Computed values

Formula; Symmetry; Case; Theory; Remark; Result
Ti3Cu2Ag; P4/nmm, tetragonal; (001) facet; r²SCAN; -; surface energy σ 0.96 J m⁻²
NaLiS; P4/nmm, tetragonal; -; r²SCAN; -; formation energy per atom -1.40 eV/atom
Ca7GeTe8F48; R3m, rhombohedral; -; r2SCAN0; -; theoretical band gap 5.88 eV
Ru2RhGe3; P2_12_12_1, orthorhombic; -; r²SCAN; -; magnetization M 0.17 μB per atom
Al2TeO6; P4_2/mnm, tetragonal; -; HSE06; -; "theoretical smallest direct gap 4.23 eV; theoretical Eg^SOC 4.24 eV"
Ti2W8Se13S16; P-1, triclinic; neutral tungsten monovacancy; r2SCAN+rVV10; -; change in net magnetic moment per vacancy 0.00 Bohr magnetons
orthorhombic ZnSnN2; Pna21; (210) surface; r²SCAN; -; surface energy σ 1.68 J m⁻²
TiCdAl2As4; I-4, tetragonal; -; DD-r2SCANH with spin-orbit coupling; -; bandgap difference (lowest direct − fundamental, DD-r2SCANH) 0.25 eV
ZrVSi; P4/nmm, tetragonal; -; r²SCAN; the magnetic order is undecided; "largest site-resolved magnetic moment 0.33 Bohr magnetons; magnetic polarization J 0.00 T; magnitude of the spin polarization at the Fermi level 0.00 %; energy of the lowest non-ferromagnetic order relative to the ferromagnetic state 0.0 meV per magnetic atom"
Er3ZnN; Pnma; -; r²SCAN; -; average volume per atom 20.2 Å3/atom
Cu2Ga2GeSiS8; P1, triclinic; -; HSE06; -; "theoretical smallest direct gap 3.14 eV; theoretical Eg^SOC 3.09 eV; density 3.58 g/cc; decomposition energy (negative if stable) 28 meV atom⁻¹"
Cs2RbMg2Cl7; I4/mmm; -; r2SCAN+rVV10; -; formation energy per atom -2.33 eV/atom